Calculated properties

With r2SCAN meta-GGA, we obtain for Ga2 O5 Si1 (space group Cmcm) a conduction-band effective mass of 0.35 mₑ. Calculations on MnCo4Pd (space group P2/m) with DFT (PBEsol) (remark: without LO-TO splitting) yield a highest phonon wavenumber at q = 0 (without LO–TO splitting) of 309 cm^-1. Calculations on the point defect Hf_{Nb} (next to 8 Nb) in Nb3 Ru1 (space group Fm-3m) (1/24 substitution) with r2SCAN meta-GGA yield an energy of substitution of 0.61 eV. Calculations on Mn substituting for Si (site 2 of 5) in 15R-SiC (space group R3m) (1 in 20) with DFT (PBEsol) yield a calculated widest gap in the density of states around EF of 0.633 eV and a calculated energy of the lowest unoccupied state relative to the highest occupied state of 0.000 eV. As measured, undoped SiC (15R, R3m) has a band gap of 3.0 eV (indirect). Calculations on the (11-20) face of Ag2 Bi1 In5 Ni2 (space group P3m1) (6.8-Å-thick slab) with r²SCAN+rVV10 yield a density of states N(E) averaged over approximately EF ± 0.2 eV of 0.424 states/eV per atom. With DFT (PBEsol), we obtain for Co4 Mo1 Nb1 Ti6 (space group I4/mmm) a formation energy of -0.28 eV per atom. With DFT (PBEsol), we obtain for the (110) surface of La4YCu5 (space group P4/mmm) (5.0 Å film) an E_surf of 0.90 J m-2. With r2SCAN meta-GGA, we obtain for the (100) face of As3 Mo2 (space group P21/m) (12.0-Å-thick slab) a density of states N(E) averaged over approximately EF ± 0.2 eV of 0.345 states/eV per atom. With HSE12s, we obtain for the (110) face of S2 Sc3 Te2 (space group C2/m) (10.7-Å-thick slab) a density of states N(E) averaged over approximately EF ± 0.2 eV of 0.203 states/eV per atom. With optB86b-vdW, we obtain for the point defect Ag_{Pt}^0 in Ag3 La1 Pt2 (space group P6/mmm) (36-atom supercell) a density of states N(E) averaged over approximately EF ± 0.4 eV of 0.380 states/eV per atom. With WC, we obtain for Ge1 Hf1 Ti1 (space group I4/mmm) (remark: doubtful: it includes the strain energy of another functional's geometry) a formation energy of -0.72 eV per atom. With r²SCAN+rVV10, we obtain for Ir1 Mn1 Sn1 Ti1 (space group F-43m) a conduction-band effective mass of 0.67 mₑ. With r2SCAN meta-GGA, we obtain for the point defect Nb_{Ta}^0 in Mo5 Nb4 Ta1 (space group P4/mmm) (relative to the pure elements, supercell of 40 atoms) a formation enthalpy of 0.14 eV. With DFT (PBEsol), we obtain for the point defect Pd_{Pt} (site 4 of 5) in Cu3 Pt5 (space group P1) (1/15 substitution) a density of states N(E) averaged over approximately EF ± 0.4 eV of 0.884 states/eV per atom. With r²SCAN+D3(BJ)-ATM, we obtain for the point defect Vac_{Ga}^0 in Ag2 Ga2 S1 Te3 (space group C2) (relative to the pure elements, supercell of 32 atoms) a formation enthalpy of 2.94 eV. Calculations on the (010) face of Ga1 Ni2 Y2 (space group Immm) (13.2-Å-thick slab) with mBEEF yield a work function φ of 3.68 eV. Calculations on the (11-20) face of Cl6 Cr1 Rb1 V1 (space group P312) (12.4-Å-thick slab) with HSE12s (remark: doubtful: the result may owe much to the strain of another method's geometry) yield an electron affinity χ of 5.10 eV. With BLYP, we obtain for the (110) surface of WFe2Al (space group P4/mmm) (12.1 Å film) a work function φ of 4.03 eV. Calculations on Ag1 Ba1 Pd1 Sn2 (space group Cmme) with HISS yield a density of states N(E) averaged over approximately EF ± 0.4 eV of 0.401 states/eV per atom. Calculations on the (110) face of As2 Ga1 K2 Li1 (space group Cmce) (4.8-Å-thick slab) with r2SCAN meta-GGA yield an E_vac − E_VBM of 3.13 eV. With SCAN+rVV10, we obtain for Sr substituting for La in LaGe2NbO8 (space group I-4) (1 in 4) (remark: doubtful: the moment doesn't fit the electron count, so bands are partly filled on this k-mesh) a total spin moment per cell of 0.547 μB and a maximum local spin moment of 0.031 μB. Calculations on Ag2 Mg2 Pd1 Pt1 (space group Pm) with MACE-MPA-0 (machine-learned potential) yield a volume of 16.9 Å³ per atom. Calculations on Al3 As3 In1 Sb1 (space group Cm) with PBEsol+D3 yield a calculated energy band gap of 0.44 eV. With DFT (PBEsol), we obtain for the (11-20) face of Cl6 Li1 Rb1 Te1 (space group P312) (9.9-Å-thick slab) an electron affinity χ of 4.62 eV. With DFT-LDA, we obtain for the (100) face of Cu1 Si2 Zr1 (space group P4/nmm) (5.5-Å-thick slab) (remark: doubtful: it includes the strain energy of another functional's geometry) an E_surf of 2.23 J m-2. Calculations on the point defect In_{Ga} (site 3 of 7) in Al1 Ga7 Se6 Te2 (space group P3m1) (1/28 substitution) with HSE06+D3(BJ) yield a calculated widest gap in the density of states around EF of 1.308 eV and a calculated energy of the lowest unoccupied state relative to the highest occupied state of 1.308 eV. Calculations on the point defect Vac_{Si}^0 (site 2 of 4) in C1 Ge5 Si4 (space group Imm2) (50-atom supercell) with HSE06 hybrid DFT (remark: doubtful: the average over energy may be far from the value at the Fermi level itself, and can even change the other way) yield a density of states N(E) averaged over approximately EF ± 0.4 eV of 0.045 states/eV per atom. With DFT (PBEsol), we obtain for Ag2 Se1 Sn1 Te2 (space group Cmc21) (remark: without LO-TO splitting) a highest phonon wavenumber at q = 0 (without LO–TO splitting) of 193 cm^-1. With optPBE-vdW, we obtain for O1 Pb1 Sn1 Sr2 (space group P4/mmm) (remark: doubtful: the cell and its end members may not have kept one structure) a formation energy referenced to the Pm-3m phases of Sr3SnO and Pb3SnO of -70.35 meV atom⁻¹. With DFT (PBEsol), we obtain for the point defect Vac_{Al}^0 (next to 13 Cu and 1 Ru) in Al3 Cu8 Ru1 (space group P3m1) (48-atom supercell) a density of states N(E) averaged over approximately EF ± 0.4 eV of 0.359 states/eV per atom. Calculations on Ir1 Ni7 (space group Fm-3m) with SOGGA yield a density of states N(E) averaged over approximately EF ± 0.4 eV of 1.591 states/eV per atom, a spin polarisation near the Fermi level of -44.72 % and a maximum local spin moment of 0.813 μB. Calculations on the point defect Pb_{Nb} (5-fold site) in Ba1 Nb4 O6 (space group P4/mmm) (dopant: Pb, 6.25%) with optB86b-vdW yield a density of states N(E) averaged over approximately EF ± 0.4 eV of 0.251 states/eV per atom.